Simulation summary

[PBE+D3(BJ)] ZrSnS4 (P2/m, no. 10), two-dimensional structure, 4 layers thick: energy of cleavage = 0.37 J/m²
[rev-vdW-DF2] FeSe (P4/nmm, no. 129), two-dimensional structure, 4 layers thick (remark: doubtful): energy of cleavage = 0.39 J/m²
[PBE+D3(BJ)] WMoS3Te (Pmn21), sheet, 2 layers: energy of cleavage = 0.64 J/m²
[PET-OMAD-S+D3(BJ) (machine-learned potential)] α-HfNBr, two-dimensional structure, 1-layer: energy of cleavage = 0.40 J/m²
[PET-MAD-S 1.6+D3(BJ) (machine-learned potential)] Bi2Te3 (R-3m, no. 166), two-dimensional structure, 1-layer: energy of cleavage = 0.33 J/m²
[SevenNet-0+D3(BJ) (machine-learned potential)] orthorhombic Sb2Se3 (Pnma), sheet, 1 layer: energy of cleavage = 0.53 J/m²
[PET-OMat-S+D3(BJ) (machine-learned potential)] Bi2Sb4Se6Te3 (C2/m, no. 12), two-dimensional structure, 2 layers thick: energy of cleavage = 0.37 J/m²
[PBE+D3(BJ)] In2SeS (R3m, no. 160), two-dimensional structure, 2 layers thick: energy of cleavage = 0.30 J/m²